{"formula": "Al7Ir2Ca", "sg": "I4/mmm", "xc": "PET-OMat-S (machine-learned potential)", "heat of formation [eV per atom]": -0.52}
{"formula": "Mo3Nb", "sg": "P2_1/m", "xc": "LDA", "remark": "doubtful: it includes the strain energy of another functional's geometry", "heat of formation [eV per atom]": 0.29}
{"formula": "Sn4VS10", "sg": "P-3m1", "xc": "r2SCAN+rVV10", "remark": "doubtful: it includes the strain energy of another functional's geometry", "heat of formation [eV per atom]": -0.64}
{"formula": "Rh5Hf3", "sg": "Pbam", "xc": "vdW-DF-cx", "remark": "doubtful: it includes the strain energy of another functional's geometry", "heat of formation [eV per atom]": -0.90}
{"formula": "MgCuAgSiSe4", "sg": "I-4", "xc": "GGA-PBEsol", "heat of formation [eV per atom]": -0.50}
{"formula": "CuTiMn", "sg": "P4/nmm", "xc": "r²SCAN", "heat of formation [eV per atom]": 0.20}
{"formula": "Sc2Al3SiGe", "sg": "P-1", "case": "P-1 order with 100% unlike pairs", "xc": "GGA-PBEsol", "heat of formation [eV per atom]": -0.55}
{"formula": "Cd2SnFe3", "sg": "P4/mmm", "xc": "LDA", "remark": "doubtful: it relaxed to a cell whose proportions differ from the given one's by over 8%", "heat of formation [eV per atom]": 0.36}
{"formula": "Pb2Sr", "sg": "P2_1/m", "xc": "GGA-PBEsol", "heat of formation [eV per atom]": -0.39}
{"formula": "LaNa3As2", "sg": "P-3m1", "xc": "GGA-PBEsol", "heat of formation [eV per atom]": -0.71}
{"formula": "Ga3AgAs2Te2", "sg": "P-4m2", "xc": "GGA-PBEsol", "heat of formation [eV per atom]": -0.24}
{"formula": "Pt2AuSn4", "sg": "R-3m", "xc": "optB88-vdW", "remark": "doubtful: it includes the strain energy of another functional's geometry", "heat of formation [eV per atom]": -0.39}